Simulation summary

An O atom (bonded to 1 Ga and 2 Zn; 3.43 Å from the defect) at interstitial H (charge +1; as a hydroxyl; nearest metals Zn at 2.5 Å, Zn at 2.6 Å, Zn at 2.6 Å, Zn at 2.7 Å and Zn at 2.7 Å) in amorphous oxide of Ga and Zn in the atomic ratio 1:5 was studied in LAK on r2SCAN geometries (remark: such values missed their lab check; a learned potential made the glass; includes a lasting rearrangement of the glass), where its nuclear quadrupole coupling constant C_Q of ¹⁷O equals 2.28 MHz.

An O atom (bonded to 1 Ga and 2 Zn at 1.84 to 1.92 Å) in amorphous In-Ga-Zn oxide (In:Ga:Zn = 1:2:1) (defect-free, quenched sample 8) was studied in DFT-r2SCAN (remark: such values missed their lab check; a learned potential made the glass), where its nuclear quadrupole coupling constant C_Q of ¹⁷O equals 4.75 MHz and its η (EFG) equals 0.37.

Within HSE06 on r2SCAN geometries, an O atom (bonded to 2 Ga and 2 Zn; 2.75 Å from the defect) at an O vacancy (charge +2; the missing O was bonded to 1 In and 2 Ga; nearest metals Ga at 2.2 Å, In at 2.2 Å, Ga at 2.8 Å, Zn at 3.0 Å and In at 3.1 Å) in a-In–Ga–Zn–O with cation ratio In:Ga:Zn = 2:3:1 (remark: such values missed their lab check; a learned potential made the glass) is found to have a nuclear quadrupole coupling constant C_Q of ¹⁷O of -2.55 MHz.

An O atom (bonded to 2 Ga and 1 Zn; 2.79 Å from the defect) at interstitial H (charge +1; as a hydroxyl; nearest metals Ga at 2.3 Å, Zn at 2.4 Å, Ga at 2.5 Å, Ga at 2.5 Å and Zn at 2.6 Å) in amorphous oxide of Ga and Zn in the atomic ratio 2:1 was studied in LAK on r2SCAN geometries (remark: such values missed their lab check; a learned potential made the glass), where its nuclear quadrupole coupling constant C_Q of ¹⁷O equals 4.56 MHz.